Simulation summary

We ran r2SCAN on trigonal CMo4N3Ti8 [No. 164] (at p = 4 GPa) and found that its DOS within ~0.4 eV of EF is 0.816 states/eV per atom.

When monoclinic MoSi8W3 [No. 12] (at p = 5 GPa) is calculated with revTPSS, the DOS within ~0.4 eV of EF is 0.113 states/eV per atom.